The etch step (*N)2(*NH)Si(OH) + HF(g) → (*N)2SiF(OH)···*NH2 (HF adding across the Si-N back bond (to *NH)) on OH/NH-terminated β-Si3N4(0001) (6.0 OH/nm², 6.0 NH/nm²) (1.50 nm² surface cell) was studied in r2SCAN+rVV10 (remark: not checked against measurements; the surface is metastable, as it has a lower form), where its adsorption energy before reaction (negative if bound) equals -0.59 eV and its reaction energy (from the separated reactants to the product) equals 0.31 eV.
The reaction B2H6(g) → BH3* + BH3(g) (dissociative adsorption) at the two atoms of one dimer (bare Ge and bare Ge) on germanium monolayer on silicon (001)-(2×1), hydrogen-passivated away from the reaction site (2.36 nm² surface cell) was studied in rev-vdW-DF2//r2SCAN+rVV10 (remark: not checked against measurements), where its adsorption energy before reaction (negative if bound) equals -0.33 eV and its reaction energy (from the separated reactants to the separated products) equals 0.70 eV.
Within r2SCAN+rVV10, the reaction O-H* + AlMe2(OiPr) → O-AlMe(OiPr)* + CH4 (first ligand exchange) on hydroxylated monoclinic HfO2(001), with 7.6 bridging OH per nm² (1.06 nm² cell) (remark: not checked against measurements) is found to have an adsorption energy before reaction (negative if bound) of -2.90 eV, a reaction energy (from the separated reactants to the separated products) of -2.71 eV, a reaction energy (from the separated reactants to the separated products, at the best site found) of -4.38 eV, a reaction energy (from the separated reactants to the adsorbed products, before desorption) of -2.90 eV and a desorption energy of the gaseous product of 0.19 eV.
Within rev-vdW-DF2//r2SCAN+rVV10, the etch step (*O)3SiF + CH2F2(g) → (*O)2SiF2 + *OCH2F (CH2F2 breaking the Si-O back bond) on hydroxylated α-cristobalite SiO2(101) surface with a single-silanol density of 4.9 OH/nm² (1.63 nm² surface cell) (remark: not checked against measurements) is found to have an adsorption energy before reaction (negative if bound) of -0.34 eV and a reaction energy (from the separated reactants to the product) of 0.38 eV.
The etch step (*Si)SiH(OH)2 + HCl(g) → *SiH + SiHCl(OH)2(g) (HCl breaking the last Si-Si back bond) on H/Si(111) at a coverage of one H on every top-layer Si atom (1.15 nm² surface cell) was studied in r2SCAN+rVV10 (remark: not checked against measurements), where its adsorption energy before reaction (negative if bound) equals -0.30 eV, its reaction energy (from the separated reactants to the separated products) equals -0.87 eV, its reaction energy (from the separated reactants to the adsorbed products, before desorption) equals -1.11 eV and its desorption energy of the gaseous product equals 0.24 eV.
The reaction (O)2Zr(C5H5)(NMe2)* + H2O → (O)2Zr(C5H5)(OH)* + HNMe2 (co-reactant's ligand exchange; following O-H* + ZrCp(NMe2)3 → O-Zr(C5H5)(NMe2)2* + HNMe2 and then O-H* + O-Zr(C5H5)(NMe2)2* → (O)2Zr(C5H5)(NMe2)* + HNMe2; the grafted Zr is bonded to three O of the surface) on hydroxylated monoclinic ZrO2(-111), with 4.5 bridging OH per nm² (1.33 nm² cell) was studied in ωB97M-V//r2SCAN+rVV10 (remark: not checked against measurements), where its adsorption energy before reaction (negative if bound) equals -1.12 eV, its reaction energy (from the separated reactants to the separated products) equals -0.30 eV, its reaction energy (from the separated reactants to the separated products, at the best site found) equals -0.59 eV, its reaction energy (from the separated reactants to the adsorbed products, before desorption) equals -1.71 eV and its desorption energy of the gaseous product equals 1.41 eV.
Within RPBE//r2SCAN+rVV10, the reaction Ge2H6(g) → GeH3* + GeH3* (dissociative adsorption) at the two atoms of one dimer (bare Ge and bare Ge) on otherwise H-passivated Ge(001)-2×1 surface (2.56 nm² surface cell) (remark: not checked against measurements) is found to have an adsorption energy before reaction (negative if bound) of 0.24 eV and a reaction energy (from the separated reactants to the product, at the best site found) of -1.20 eV.
The reaction SiH4(g) + Cl* → H* + SiH3Cl(g) (exchange with a surface group; the two bonds swap partners) at a surface Si atom on Cl-terminated Si(001)-(2×1) with one subsurface C atom directly below the reaction site (2.36 nm² surface cell) was studied in rev-vdW-DF2//r2SCAN+rVV10 (remark: not checked against measurements), where its adsorption energy before reaction (negative if bound) equals -0.14 eV, its reaction energy (from the separated reactants to the separated products) equals -0.03 eV, its reaction energy (from the separated reactants to the adsorbed products, before desorption) equals -0.26 eV and its desorption energy of the gaseous product equals 0.23 eV.
The reaction O-ZnEt* + O3 → O-Zn(OOOEt)* (oxidant's insertion; following O-H* + ZnEt2 → O-ZnEt* + C2H6; the grafted Zn is bonded to one O and one OH of the surface) on hydroxylated wurtzite ZnO(0001) with 5.6×10¹⁴ cm⁻² bridging OH groups (1.08 nm² surface cell) was studied in RPBE//r2SCAN+rVV10 (remark: not checked against measurements; an electron probably moves on adsorption; its electronic state is in doubt; the polar slab has an unscreened field; the surface has already gained unpaired spins), where its adsorption energy before reaction (negative if bound) equals -0.58 eV.
Within r2SCAN+rVV10, the ligand transfer F* + Hacac → acac* + HF, which hands acac to a top La atom (originally bonded to 9 F) on (0001) LaF3 surface (1.33 nm² surface cell) (remark: not checked against measurements) is found to have an adsorption energy before reaction (negative if bound) of -1.30 eV and a reaction energy (from the separated reactants to the separated products, in the surface's lowest form found) of -0.02 eV.
The etch step CH3F(g) → CH3 (on 1 N) + F (on 1 Al) (CH3F breaking its C-F bond) on clean AlN(10-10) surface (0.93 nm² surface cell) was studied in r2SCAN+rVV10 (remark: not checked against measurements), where its adsorption energy before reaction (negative if bound) equals -0.99 eV and its reaction energy (from the separated reactants to the product) equals -3.80 eV.
Within RPBE//r2SCAN+rVV10, the reaction SiMe3Cl → SiMe3* + Cl* (dissociative adsorption) on bare Al2O3(0001) (α phase) (1.37 nm² surface cell) (remark: not checked against measurements) is found to have an adsorption energy before reaction (negative if bound) of -0.22 eV, a reaction energy (from the separated reactants to the product) of -0.22 eV and a reaction energy (from the separated reactants to the product, at the best site found) of -0.58 eV.
The reaction MoO2Cl2 → MoO2Cl* + Cl* (dissociative adsorption) on bare Ru(0001) (1.01 nm² cell) was studied in rev-vdW-DF2//r2SCAN+rVV10 (remark: not checked against measurements), where its adsorption energy before reaction (negative if bound) equals -3.12 eV, its reaction energy (from the separated reactants to the product) equals -3.06 eV and its reaction energy (from the separated reactants to the product, at the best site found) equals -3.62 eV.